Relaxed structures from a DFT study of the reaction NH* → N* + H* (decomposition of an adsorbed fragment; the group's H moves to a surface Ge atom that is bonded to its site) bridging neighbouring atoms of two dimers in one row (Ge and Ge) on otherwise clean Ge(001)-2×1

They can include metastable forms and reference structures, such as a clean host or a free molecule. Learned potentials proposed many of the starting structures, and made any amorphous part.

A slab (Ge112H33N), relaxed in r2SCAN+rVV10 with the first 64 atoms held:
146
Lattice="16.001 0 0 0 16.001 0 0 0 22.5" pbc="T T F"
H 2 0.829 6
H 6 0.829 6
H 10.001 0.829 6
H 14.001 0.829 6
H 2 3.171 6
H 6 3.171 6
H 10.001 3.171 6
H 14.001 3.171 6
H 2 4.829 6
H 6 4.829 6
H 10.001 4.829 6
H 14.001 4.829 6
H 2 7.171 6
H 6 7.171 6
H 10.001 7.171 6
H 14.001 7.171 6
H 2 8.83 6
H 6 8.83 6
H 10.001 8.83 6
H 14.001 8.83 6
H 2 11.172 6
H 6 11.172 6
H 10.001 11.172 6
H 14.001 11.172 6
H 2 12.83 6
H 6 12.83 6
H 10.001 12.83 6
H 14.001 12.83 6
H 2 15.172 6
H 6 15.172 6
H 10.001 15.172 6
H 14.001 15.172 6
Ge 2 2 7
Ge 6 2 7
Ge 10.001 2 7
Ge 14.001 2 7
Ge 2 6 7
Ge 6 6 7
Ge 10.001 6 7
Ge 14.001 6 7
Ge 2 10.001 7
Ge 6 10.001 7
Ge 10.001 10.001 7
Ge 14.001 10.001 7
Ge 2 14.001 7
Ge 6 14.001 7
Ge 10.001 14.001 7
Ge 14.001 14.001 7
Ge 0 2 8.414
Ge 4 2 8.414
Ge 8.001 2 8.414
Ge 12.001 2 8.414
Ge 0 6 8.414
Ge 4 6 8.414
Ge 8.001 6 8.414
Ge 12.001 6 8.414
Ge 0 10.001 8.414
Ge 4 10.001 8.414
Ge 8.001 10.001 8.414
Ge 12.001 10.001 8.414
Ge 0 14.001 8.414
Ge 4 14.001 8.414
Ge 8.001 14.001 8.414
Ge 12.001 14.001 8.414
Ge 4.01 0.003 9.825
Ge 7.934 0 9.824
Ge 15.937 0 9.821
Ge 4.064 4.001 9.822
Ge 7.993 3.998 9.819
Ge 12.07 3.997 9.82
Ge 15.989 4 9.823
Ge 4.02 8 9.833
Ge 7.964 8 9.824
Ge 12.029 7.995 9.821
Ge 15.937 8.002 9.825
Ge 4.036 12.01 9.81
Ge 7.989 12.006 9.821
Ge 12.039 12 9.836
Ge 15.965 11.998 9.831
Ge 12.011 15.997 9.827
Ge 1.965 0.002 11.144
Ge 2.036 4 11.142
Ge 10.035 3.979 11.135
Ge 1.97 7.999 11.148
Ge 9.995 7.956 11.147
Ge 2.014 12.001 11.144
Ge 10.008 11.954 11.178
Ge 9.962 15.973 11.15
Ge 5.967 0.026 11.329
Ge 6.038 4.011 11.321
Ge 14.037 4.004 11.329
Ge 5.999 8.025 11.326
Ge 13.978 7.997 11.34
Ge 14.005 11.979 11.348
Ge 6.008 12.053 11.285
Ge 13.974 15.994 11.327
Ge 2.006 2.002 12.534
Ge 10.018 1.978 12.527
Ge 2.015 5.997 12.536
Ge 10.111 5.959 12.526
Ge 10.033 9.929 12.541
Ge 1.982 10.002 12.536
Ge 1.994 14.001 12.532
Ge 10.009 13.972 12.561
Ge 5.944 10.071 12.728
Ge 6.007 2.025 12.798
Ge 14.016 1.995 12.778
Ge 6 6.018 12.783
Ge 13.999 5.992 12.797
Ge 13.942 9.985 12.831
Ge 5.988 14.031 12.786
Ge 14.002 13.996 12.789
Ge 8.057 10.286 13.975
Ge 0.094 1.876 14.128
Ge 8.104 1.871 14.122
Ge 3.917 2.147 14.134
Ge 11.939 2.116 14.12
Ge 3.923 5.882 14.14
Ge 8.132 5.901 14.081
Ge 0.093 6.132 14.118
Ge 0.062 9.869 14.129
Ge 3.899 10.162 14.132
Ge 3.904 13.889 14.126
Ge 0.084 14.131 14.129
Ge 8.058 14.287 14.145
Ge 11.939 5.977 14.159
Ge 11.837 10.002 14.184
Ge 11.93 13.87 14.156
Ge 3.01 0.019 14.914
Ge 11.02 0.003 14.919
Ge 9.154 3.893 14.912
Ge 0.987 4.008 14.919
Ge 3.019 8.019 14.91
Ge 0.973 11.997 14.917
Ge 9.095 12.278 14.928
Ge 9.267 7.754 15.201
N 8.037 9.091 15.45
H 7.095 8.714 15.544
Ge 0.622 0.004 15.741
Ge 11.513 4.016 15.721
Ge 0.632 8.001 15.733
Ge 11.647 7.957 15.69
Ge 8.632 0.078 15.769
Ge 3.382 4.01 15.754
Ge 3.368 12.025 15.751
Ge 11.443 11.974 15.756

A slab (Ge112H33N), relaxed in r2SCAN+rVV10 with the first 64 atoms held:
146
Lattice="16.001 0 0 0 16.001 0 0 0 22.5" pbc="T T F"
H 2 0.829 6
H 6 0.829 6
H 10.001 0.829 6
H 14.001 0.829 6
H 2 3.171 6
H 6 3.171 6
H 10.001 3.171 6
H 14.001 3.171 6
H 2 4.829 6
H 6 4.829 6
H 10.001 4.829 6
H 14.001 4.829 6
H 2 7.171 6
H 6 7.171 6
H 10.001 7.171 6
H 14.001 7.171 6
H 2 8.83 6
H 6 8.83 6
H 10.001 8.83 6
H 14.001 8.83 6
H 2 11.172 6
H 6 11.172 6
H 10.001 11.172 6
H 14.001 11.172 6
H 2 12.83 6
H 6 12.83 6
H 10.001 12.83 6
H 14.001 12.83 6
H 2 15.172 6
H 6 15.172 6
H 10.001 15.172 6
H 14.001 15.172 6
Ge 2 2 7
Ge 6 2 7
Ge 10.001 2 7
Ge 14.001 2 7
Ge 2 6 7
Ge 6 6 7
Ge 10.001 6 7
Ge 14.001 6 7
Ge 2 10.001 7
Ge 6 10.001 7
Ge 10.001 10.001 7
Ge 14.001 10.001 7
Ge 2 14.001 7
Ge 6 14.001 7
Ge 10.001 14.001 7
Ge 14.001 14.001 7
Ge 0 2 8.414
Ge 4 2 8.414
Ge 8.001 2 8.414
Ge 12.001 2 8.414
Ge 0 6 8.414
Ge 4 6 8.414
Ge 8.001 6 8.414
Ge 12.001 6 8.414
Ge 0 10.001 8.414
Ge 4 10.001 8.414
Ge 8.001 10.001 8.414
Ge 12.001 10.001 8.414
Ge 0 14.001 8.414
Ge 4 14.001 8.414
Ge 8.001 14.001 8.414
Ge 12.001 14.001 8.414
Ge 15.939 0 9.82
Ge 4.072 4.002 9.834
Ge 7.998 4.002 9.837
Ge 12.04 4.003 9.847
Ge 15.976 4 9.834
Ge 4.012 8.003 9.831
Ge 7.957 8.008 9.825
Ge 12.013 8.001 9.832
Ge 15.942 7.997 9.817
Ge 4.013 12.006 9.786
Ge 7.977 12.001 9.809
Ge 12.099 12.005 9.781
Ge 15.983 11.999 9.822
Ge 4.028 15.993 9.84
Ge 7.946 15.996 9.832
Ge 11.997 15.993 9.838
Ge 10.071 12.013 11.047
Ge 2.032 3.998 11.142
Ge 1.966 7.995 11.149
Ge 2.016 12 11.149
Ge 1.969 15.998 11.143
Ge 10.015 4.017 11.211
Ge 9.97 8.002 11.178
Ge 5.961 12.03 11.244
Ge 9.955 15.958 11.19
Ge 13.97 0 11.32
Ge 14.014 4 11.349
Ge 5.993 8.013 11.325
Ge 13.981 7.972 11.323
Ge 14.029 11.99 11.323
Ge 6.051 4.006 11.352
Ge 5.997 15.983 11.36
Ge 2.002 1.997 12.531
Ge 2.006 5.993 12.538
Ge 1.982 9.997 12.534
Ge 10.112 10.072 12.46
Ge 9.958 13.912 12.532
Ge 1.993 14.001 12.536
Ge 9.987 1.972 12.563
Ge 10.027 6.028 12.616
Ge 5.895 10.069 12.718
Ge 6.016 1.991 12.814
Ge 13.996 1.985 12.803
Ge 6.026 6.035 12.81
Ge 13.973 5.993 12.821
Ge 14.009 9.975 12.763
Ge 6.015 13.94 12.8
Ge 14.006 13.995 12.764
Ge 8.083 10.596 13.757
Ge 0.092 1.868 14.129
Ge 3.916 2.128 14.126
Ge 3.925 5.878 14.128
Ge 0.083 6.126 14.123
Ge 0.073 9.864 14.129
Ge 11.927 9.951 14.101
Ge 3.878 10.15 14.148
Ge 8.114 13.595 14.144
Ge 3.912 13.86 14.122
Ge 11.905 13.91 14.065
Ge 0.075 14.129 14.124
Ge 8.091 1.77 14.174
Ge 11.906 2.114 14.156
Ge 11.903 6.006 14.205
Ge 8.101 6.189 14.225
Ge 0.993 4.001 14.912
Ge 9.043 3.973 14.933
Ge 3.01 8 14.917
Ge 0.966 11.999 14.914
Ge 3.021 15.995 14.907
Ge 10.968 15.977 14.937
Ge 9.321 8.322 15.253
Ge 11.383 11.924 15.43
N 8.438 9.915 15.483
Ge 3.386 4.002 15.738
Ge 11.403 4.028 15.701
Ge 0.618 7.994 15.741
Ge 11.729 8.026 15.715
Ge 8.585 15.727 15.726
Ge 0.63 15.995 15.738
Ge 3.351 12.018 15.76
Ge 8.912 11.691 16.168
H 12.326 11.97 16.653
